r2SCAN predicts that Mg₃HgZn₄Se₈ (P3m1, trigonal) has a hole mass (harmonic mean over directions) of 0.413 m_e. TASK predicts that Na₂MgH₄ (I4/mmm, tetragonal) (remark: doubtful) has a hole mass (harmonic mean over directions) of 1.192 m_e. PBEsol predicts that NaGaGeO₄ (I4̄, tetragonal) has a hole mass (harmonic mean over directions) of 2.677 m_e, a shear modulus (Hill average) of 23.10 GPa, a Young's modulus (Hill average) of 59.65 GPa, an elastic constant C11 of 90.81 GPa and an elastic constant C12 of 32.64 GPa. LDA predicts that KBrCl₂ (R3̄m, rhombohedral) has a hole mass (harmonic mean over directions) of 1.876 m_e, a highest zone-centre vibration of the computed cell of 282.5 cm⁻¹ and an energy of mixing from KBr3 and KCl3 in the R-3m structure of -76.91 meV/atom. rVV10 predicts that Ag₂Au₂TeSe (Cmm2, orthorhombic) (remark: doubtful: the gap is so narrow that the bands may be inverted) has a hole mass (harmonic mean over directions) of 0.281 m_e. r2SCAN gives YLuTi₂N₂O₄ (C2, monoclinic) a hole mass (harmonic mean over directions) of 0.957 m_e and a highest zone-centre vibration of the computed cell of 882.3 cm⁻¹. PBEsol predicts that Li₂TlAsI₆ (R3̄, rhombohedral) has a hole mass (harmonic mean over directions) of 0.400 m_e, a shear modulus (Hill average) of 7.99 GPa, a Young's modulus (Hill average) of 19.91 GPa, an elastic constant C11 of 30.57 GPa and an elastic constant C12 of 9.40 GPa. LDA gives digallium pentatelluride (Ga₂Te₅) (Cmc2₁, orthorhombic) (remark: doubtful) a hole mass (harmonic mean over directions) of 0.750 m_e. TASK predicts that MgAs₂ (I4₁22, tetragonal) has a hole mass (harmonic mean over directions) of 0.423 m_e. LDA predicts that rubidium zinc chloride (Rb₂ZnCl₄) (I4/mmm, tetragonal) has a hole mass (harmonic mean over directions) of 0.731 m_e, a shear modulus (Hill average) of 11.03 GPa, a Young's modulus (Hill average) of 29.44 GPa, an elastic constant C11 of 51.05 GPa and an elastic constant C12 of 14.01 GPa. OFR2 gives LaPtBiO6 (P312) (remark: doubtful) a hole mass (harmonic mean over directions) of 2.003 m_e. vdW-DF-C09 predicts that Na₂CaGeCl₆ (R3, rhombohedral) (remark: doubtful) has a hole mass (harmonic mean over directions) of 4.149 m_e.